| Formula | Symmetry | Theory | Result |
|---|---|---|---|
| lanthanum gallium oxide (La3GaO6) | Cmc21, No. 36 | HSE06 hybrid DFT | calculated electronic band gap 5.5 eV |
| Au2O3(110) (Fdd2)/GaAs(100) (F-43m) heterointerface, lattice match 2 | - | r²SCAN+rVV10 with HSE06 band edges | VBO (Au2O3 − GaAs) -0.956 eV; CBO (Au2O3 − GaAs) 0.239 eV |